DFT results

compound  symmetry  case  functional  result
VMnGa  I4mm  under uniaxial strain of +1.5% in the [001] direction  r²SCAN  lowest optical phonon at the zone centre (negative if imaginary) 192.9 cm⁻¹
Ir₂SbAsSe₂  P2₁  -  r²SCAN  lowest optical phonon at the zone centre (negative if imaginary) 108.7 cm⁻¹; mean electronic relative permittivity 15.78; long-wavelength refractive index (mean over directions) 3.972
InGeGaTe₃  I4mm  +2% equibiaxial strain in (100), other strain components zero  PBEsol  lowest optical phonon at the zone centre (negative if imaginary) -47.25 cm⁻¹
TaAgGa2  P4/mmm  -  PBEsol  lowest optical phonon at the zone centre (negative if imaginary) 96.11 cm⁻¹
Mg₃BN₃  P4/mmm  -  PBEsol  lowest optical phonon at the zone centre (negative if imaginary) 145.3 cm⁻¹
NbAu₄  I4/m  -  PBEsol  lowest optical phonon at the zone centre (negative if imaginary) 82.41 cm⁻¹
PdSe₂  P3̄m1  with the lattice vectors of PdTe₂  rVV10  lowest optical phonon at the zone centre (negative if imaginary) 101.6 cm⁻¹
orthorhombic GdScO₃  -  under uniaxial strain of +3% in the [100] direction  HSE06  lowest optical phonon at the zone centre (negative if imaginary) 81.26 cm⁻¹
CdCaTe₂  P4/mmm  -  PET-OMAD-S (machine-learned potential)  lowest optical phonon at the zone centre (negative if imaginary) 23.42 cm⁻¹
BeZn₃Te₄  I4̄2m  (001) plane strained biaxially by -2%  r²SCAN  lowest optical phonon at the zone centre (negative if imaginary) 62.48 cm⁻¹; mean electronic relative permittivity 7.620; long-wavelength refractive index (mean over directions) 2.760; birefringence (extraordinary less ordinary index) 0.033
CdCu₄  I4/m  -  PET-OMAD-S (machine-learned potential)  lowest optical phonon at the zone centre (negative if imaginary) 118.9 cm⁻¹
In₃AlSb₄  R3m  -  PET-MAD-S 1.6 (machine-learned potential)  lowest optical phonon at the zone centre (negative if imaginary) 30.49 cm⁻¹